compound	system	functional	remark	ΔEco-ads of the two molecules prior to reaction (negative means binding) [eV]	energy change of reaction, separated reactants to products after desorption [eV]	energy change from the separated reactants to the products as adsorbed, desorption not included [eV]	combined desorption energy of the two gas-phase products [eV]
α-quartz SiO2(0001) with 9.7 Q2 silanols (OH groups) per nm²	etch step (*O)SiF3 + HF(g) + iPrOH(g) → *OH + CH3(CH(CH3)(OH))(g) + SiF4(g) (HF breaking the last Si-O back bond, with iPrOH as the proton's relay; once the site has reacted with 1 HF), cell area 1.44 nm²	rev-vdW-DF2//r2SCAN+rVV10	not checked against measurements	-1.41	-0.38	-0.76	0.38